First-principles data

- indium titanium fluoride InTiF₅ (space group Imm2, No. 44): r²SCAN+SOC (remark: doubtful) me* 3.47 mₑ
- AuAsCO (space group P2₁/m, No. 11): TM me* 0.69 mₑ
- NaHgSbTe₄ (space group I-4, No. 82): HSE12s (remark: doubtful) me* 1.80 mₑ
- GaAl₄As₄Bi (space group I-4m2, No. 119): PBEsol me* 0.07 mₑ